{"formula": "unpassivated, adsorbate-free Ge(001) surface, 2×1", "case": "reaction NH3(g) → NH2* + H* (dissociative adsorption) at the two atoms of one dimer (bare Ge and bare Ge), cell cross-section 2.56 nm² parallel to the surface", "xc": "r2SCAN+rVV10", "remark": "not checked against measurements", "binding energy before reaction (negative if bound) [eV]": -1.20, "reaction energy ΔE, separated reactants → product [eV]": -1.01}
{"formula": "DMA on clean Ni(111)", "case": "molecular adsorption, coverage 1.20 nm⁻²", "xc": "r2SCAN+rVV10", "adsorbate charge state from Bader charge analysis (net charge, electron gain negative) [e]": 0.08, "ΔΦ_ads [eV]": -1.23, "adsorbate magnetic moment, Hirshfeld spin analysis, magnitude [μB]": 0.03}
{"formula": "amorphous SiO2 with 4.1 OH per nm²", "case": "band of the C-C stretch of CH3 bonded to C (mixed with the N-C stretch of CH3 bonded to N; one mode per cell) at the reacting site before the step O-H* + O-Hf(NEtMe)3* → (O)2Hf(NEtMe)2* + HNEtMe (earlier: Hf(NEtMe)4 binds at O-H and loses NEtMe as HNEtMe), 1.5 nm² cell", "xc": "GGA-PBEsol", "remark": "not checked against measurements; one small patch, and a learned potential made the glass", "integrated IR absorption intensity per cell, polarised along the surface normal [km/mol]": 5.4}
{"formula": "amorphous InGaO_x (In/Ga = 2/1)", "case": "Ga atom (bonded to 4 O at 1.81 to 1.91 Å) (the lower in coupling of 2 such), non-defective cell, melt-quench realization 1", "xc": "LAK on r2SCAN geometries", "remark": "such values missed their lab check; a learned potential made the glass", "⁷¹Ga C_Q [MHz]": 19.3}